DFT results

According to LAK on r²SCAN geometries, an O atom (bonded to 1 In, 1 Ga and 2 Zn at 1.93 to 2.20 Å) in a-InGaZnO4 model prepared by cooling at 3 K/ps (non-defective cell, melt-quench realization 2) (remark: such values missed their lab check; a learned potential made the glass) has a ¹⁷O quadrupolar coupling constant C_Q of 1.89 MHz.